DFT results

ordered Hf0.5Ti0.5WO4 (Cm) by DFT-PBEsol → formation energy referenced to the C2/m phases of HfWO4 and TiWO4 11.48 meV per atom